nickel atom replacing iridium at the Σ3 [11̄0](111) symmetric tilt grain boundary in IrAl of CsCl type, one solute atom per 0.62 nm² by RPBE (remark: not checked against measurements) -> segregation energy from a substitutional site in bulk IrAl (negative if bound) (most stable site) -0.25 eV